RPBE gives the Σ83 (992)[1-10] symmetric tilt grain boundary in bcc Mo (remark: not checked against measurements) a W_sep (work of separation) of 3.89 J/m^2.